Calculated properties

Within r²SCAN, the (10-10) Zr3WC4 surface (P63/mmc) is found to have a work function of 3.75 eV. YSc(BO3)2 (R-3) was studied in HSE06, where its calculated least direct gap equals 6.61 eV. Within HSE06, MgBe2Te2Se (P3m1) is found to have a calculated least direct gap of 3.11 eV and a calculated band gap with spin-orbit coupling of 2.78 eV. the (001) Cs16Rb8La8H4OF42 surface (P1) was studied in r²SCAN, where its surface energy equals 0.26 J/m2. ThPo2 (Pnma) was studied in r²SCAN, where its formation energy equals -1.10 eV/atom. Within r²SCAN+rVV10, BaNd2S4 (Pnma) is found to have a volume of 26.7 Å³/atom. Within r²SCAN+U, columbite-type nickel niobate is found to have a density of 5.61 g/cm³ and an energy above competing phases of -41 meV/atom. CaY2O4 (Pnma) was studied in r²SCAN, where its density equals 4.85 g/cm³, its energy above competing phases equals 60 meV/atom and its cohesive energy equals 6.72 eV/atom. Within HSE06, Mg7Cd3O10 (P4/mmm) is found to have a calculated band gap of 1.51 eV. La4Nd2O9 (P-3m1) was studied in r²SCAN, where its volume equals 16.1 Å³/atom. the (10-14) ZnInAsSe surface (R3m) was studied in r²SCAN+rVV10, where its surface energy equals 0.75 J/m2. Within PBEsol, the (101) Fe4Ni5Al10 surface (I4/m) (spin polarization neglected) is found to have a work function of 4.51 eV. Within r²SCAN+rVV10, CdP6ON10 (C2/m) is found to have a magnetic moment of 0.00 μB/atom. Within r²SCAN, the (01-1) surface of La8PdTa6MoO32 (P1) is found to have a surface energy of 1.24 J/m2. Within PBEsol, the (001) CaCdNb2O7 surface (Ima2) (remark: may be polar) is found to have a surface energy of 1.18 J/m2. The (001) surface of TiW2Sn (P4/nmm) was studied in r²SCAN, where its work function equals 4.36 eV. Within r²SCAN+rVV10, Ru2PoTe3 (R-3) is found to have a volume of 22.7 Å³/atom. pyrochlore cadmium pyrotantalate (ion: Cu, by: interstitial, directions: 1) was studied in a learned potential (on structures that it relaxed and DFT didn't), where its migration barrier for interstitial Cu along the easiest path, by a learned potential equals 1.68 eV. Gd4O3(O2)3 (Cm) was studied in HSE06, where its calculated least direct gap equals 4.80 eV. Within HSE06, IrPt4Cu9Ga2 (I4/mmm) is found to have a calculated band gap of 0.00 eV. Ti2V3Ru2Cd3 (P4/mmm) was studied in r²SCAN, where its density equals 8.09 g/cm³, its energy above competing phases equals 88 meV/atom, its cohesive energy equals 4.17 eV/atom and its states at Fermi level equals 0.74 per eV per atom. Ir10Au16Be14Zn4Al (I4/m) was studied in r²SCAN, where its shear modulus equals 58 GPa and its Young's modulus equals 156 GPa. Tl2ZrO3 (Pnma) was studied in derived from HSE06, and from the study of doping limits (r²SCAN, against HSE06's band edges), where its span between the two doping limits equals 1.64 eV. HfZrSe4 (Pmc21) was studied in HSE06, where its calculated band gap equals 1.09 eV.